wurtz-stannite Ag2CdSiS4, +1.2% (010) biaxial strain by r²SCAN+D3(BJ)+SOC → energy relative to the unstrained structure 1.337 meV/atom, half-trace of the in-plane stress tensor (compression negative) 0.836 GPa
magnesium manganese oxide MgMn2O3 [C2/m, #12] by optPBE-vdW → largest atomic spin magnetic moment 4.294 μB